Calculated properties

## clean (-111)-oriented monoclinic ZrO2 surface, C atom (bonded to 3 H and Si; one of 3 alike) of intact adsorbed SiHMe3, adsorption density 0.75 nm⁻²
r²SCAN+rVV10 results
remark: at best metastable, as a reacted form is lower
bond length C-H: 1.09 Å
bond length C-Si: 1.86 Å
height above the adsorbate-free surface's top heavy atom: 2.9 Å

## amorphous Al2O3 with no surface termination, one impact of a neutral 35 eV Ar atom, target at 0 K, bombarded at normal incidence, line of incidence 0.79 Å from O (0.6 Å below the surface) and 0.88 Å from Al (1.2 Å below), depth zero at the highest host atom, negative on the vacuum side
r²SCAN molecular dynamics results
remark: one trajectory, not a mean; a learned potential made the glass
distance from the projectile to its nearest atom (at 42.8 fs): 2.32 Å
distance from the projectile to its nearest atom (at 66.4 fs): 2.56 Å
distance from the projectile to its nearest atom (at 109.7 fs): 2.92 Å
distance from the projectile to its nearest atom (at 130.4 fs): 3.13 Å
distance from the projectile to its nearest atom (at 149.7 fs): 3.41 Å
distance from the projectile to its nearest atom (at 191 fs): 3.97 Å